Calculations on Cu substituting for Zn in Mg2ZnO3 in P-3m1 (1 in 9) with r²SCAN yield a length of lattice vector a of 2.991 angstrom, a length of lattice vector c of 7.302 angstrom, a mean distance between the dopant and its 6 nearest neighbours of 2.134 angstrom and a change in cell volume per atom of -0.104 %.
With PBEsol, we obtain for Sb$_{\mathrm{Te}}$ (next to 2 Hg and 2 Zn) in ordered Hg$_{0.25}$Zn$_{0.75}$Te in Amm2, no. 38 (6.25% Sb) a length of lattice vector a of 4.336 angstrom, a b lattice parameter of 8.743 angstrom, a length of lattice vector c of 12.43 angstrom, a mean distance between the dopant and its 4 nearest neighbours of 2.630 angstrom and a change in cell volume per atom of -0.283 %.
Calculations on a (001) thin film of nickel monosilicide (about 8 Å thick) with PBE yield a length of lattice vector a of 3.391 angstrom, a b lattice parameter of 5.143 angstrom, a mean distance to the closest neighbouring atom of 2.281 angstrom and a thickness d from the bottommost to the topmost atom of 7.012 angstrom.
Calculations on GeSb$_{2}$Se$_{2}$Te$_{2}$ in R3m, no. 160 with rev-vdW-DF2 yield a length of lattice vector a of 4.147 angstrom and a length of lattice vector c of 40.12 angstrom.
With r2SCAN+D3(BJ), we obtain for As$_{\mathrm{Se}}$ (site 1 of 2) in ordered InTe$_{0.125}$S$_{0.125}$Se$_{0.75}$ in R3m, no. 160 (1 in 12) a length of lattice vector a of 8.134 angstrom, a length of lattice vector c of 25.01 angstrom, a mean distance between the dopant and its 3 nearest neighbours of 2.580 angstrom and a change in cell volume per atom of -0.770 %.
Calculations on Cd$_{\mathrm{Sn}}$ in rock-salt tin monophosphide in Fm-3m, no. 225 (1 in 16) with PBEsol yield a length of lattice vector a of 5.502 angstrom, a mean distance between the dopant and its 6 nearest neighbours of 2.757 angstrom and a change in cell volume per atom of -0.706 %.
With PBE, we obtain for Sn$_{\mathrm{In}}$ (next to 4 Au, 2 Hf, 4 In and 2 Zr) in ordered Hf$_{0.5}$Zr$_{1.5}$Au$_{3}$In$_{3}$ in I-42m, no. 121 (8.33% Sn) a length of lattice vector a of 6.072 angstrom, a length of lattice vector c of 17.79 angstrom, a mean distance between the dopant and its 12 nearest neighbours of 3.108 angstrom and a change in cell volume per atom of 0.129 %.
Calculations on Sb substituting for Cr in SrCrO2 in P4/mmm (1 in 8) with PBE yield a length of lattice vector a of 4.038 angstrom, a length of lattice vector c of 3.463 angstrom, a mean distance between the dopant and its 4 nearest neighbours of 2.148 angstrom and a change in cell volume per atom of 2.683 %.